DFT results

r²SCAN on r²SCAN+rVV10 geometries run on (0001) surface of β-Si₃N₄ with OH and NH coverages of 6.0 and 6.0 nm⁻², Cl atom (bonded to Ta; accepting 2 H bonds from O; one of 5 alike) of intact adsorbed TaCl5, coverage 0.67 per nm² (remark: the surface is metastable, as it has a lower form; a bond of the surface opens) finished: Bader atomic charge q(Cl) in the electronic ground state = -0.65 e, q_Bader(Cl) with the core hole (hole charge included) = 0.04 e, adsorbate's uptake of Bader electrons in response to core ionisation (overstates the charge transfer) = 0.15, range (max − min) of Cl 2p3/2 shifts over like atoms in the initial-state approximation = 0.40 eV
r²SCAN on r²SCAN+rVV10 geometries run on clean GaN(101̄0) surface, Cl atom (bonded to Al, and to Ga of the surface; one of 2 alike) of intact adsorbed AlCl3, coverage 1.01 per nm² (remark: at best metastable, as a reacted form is lower) finished: Bader atomic charge q(Cl) in the electronic ground state = -0.71 e, q_Bader(Cl) with the core hole (hole charge included) = 0.00 e, adsorbate's uptake of Bader electrons in response to core ionisation (overstates the charge transfer) = 0.25
r²SCAN on r²SCAN+rVV10 geometries run on bare monoclinic HfO2(-111), Cl atom (bonded to Al) of intact adsorbed AlCl3, coverage 0.76 per nm² finished: Bader atomic charge q(Cl) in the electronic ground state = -0.81 e, q_Bader(Cl) with the core hole (hole charge included) = 0.04 e, adsorbate's uptake of Bader electrons in response to core ionisation (overstates the charge transfer) = 0.11
r²SCAN on r²SCAN+rVV10 geometries run on clean InP(110) surface, Cl atom (in Cl3Si; bonded to Si; Cl-Si 2.03 Å; one of 4 alike) of the adsorbed product of the step Si2Cl6 → SiCl3* + SiCl3* (SiCl3 = trichlorosilyl), coverage 0.68 per nm² (remark: the product may have lower forms) finished: Bader atomic charge q(Cl) in the electronic ground state = -0.72 e, q_Bader(Cl) with the core hole (hole charge included) = 0.02 e, adsorbate's uptake of Bader electrons in response to core ionisation (overstates the charge transfer) = 0.45, range (max − min) of Cl 2p3/2 shifts over like atoms in the initial-state approximation = 0.57 eV
r2SCAN run on hexagonal Ta₂AlC [#194], Cl bound to the C vacancy, Cl next to 6 Ta and 6 C finished: partial charge on chlorine from Bader analysis = -1.10 e, volume of the Cl atom's Bader basin = 14.0 Å^3
r²SCAN on r²SCAN+rVV10 geometries run on bare Pd(111), Cl atom (bonded to Hf, and to Pd of the surface; one of 3 alike) of intact adsorbed HfCl4, coverage 0.95 per nm² finished: Bader atomic charge q(Cl) in the electronic ground state = -0.53 e, q_Bader(Cl) with the core hole (hole charge included) = -0.01 e, adsorbate's uptake of Bader electrons in response to core ionisation (overstates the charge transfer) = 0.57
r²SCAN on r²SCAN+rVV10 geometries run on p(2×2)-O/Ir(111) (0.25 ML, fcc hollow), Cl atom (bonded to Ir of the surface) of reacted NbCl5 (split into Cl4Nb (on Ir and O) and Cl (on Ir)), coverage 0.98 per nm² (remark: other products may be lower) finished: Bader atomic charge q(Cl) in the electronic ground state = -0.35 e, q_Bader(Cl) with the core hole (hole charge included) = 0.07 e, adsorbate's uptake of Bader electrons in response to core ionisation (overstates the charge transfer) = 0.66
r²SCAN on r²SCAN+rVV10 geometries run on pristine p(2×2)-reconstructed Ge(100) with buckled dimers, Cl atom (bonded to Mo, and to Ge of the surface; one of 4 alike) of intact adsorbed MoOCl4, coverage 0.78 per nm² (remark: at best metastable, as a reacted form is lower) finished: Bader atomic charge q(Cl) in the electronic ground state = -0.58 e, q_Bader(Cl) with the core hole (hole charge included) = 0.01 e, adsorbate's uptake of Bader electrons in response to core ionisation (overstates the charge transfer) = 0.33, range (max − min) of Cl 2p3/2 shifts over like atoms in the initial-state approximation = 0.19 eV